formula & symmetry & functional & result \\
\hline
SbTeSe4 & C2 & rev-vdW-DF2 & D(E) averaged from about 0.4 eV below to about 0.4 eV above EF 0.367 states/eV per atom; energy relative to the P2/m ordering 0.335 meV atom⁻¹ \\
monoclinic PtPdV₆Si₄ & Pm & r2SCAN+rVV10 & D(E) averaged from about 0.4 eV below to about 0.4 eV above EF 0.657 states/eV per atom \\